Calculated properties

| compound | space group | theory | result |
|---|---|---|---|
| CoAs2O6 | P-31m | r²SCAN+rVV10 | elastic shear modulus 89 GPa; modulus of elasticity in tension 229 GPa |
| Fe16Hf6Si7 | Fm-3m, no. 225 | r2SCAN | mass density 9.31 g/cm³; energy relative to the most stable decomposition products 63 meV atom⁻¹; cohesion energy 5.42 eV atom⁻¹; DOS at the Fermi level 0.69 per eV per atom |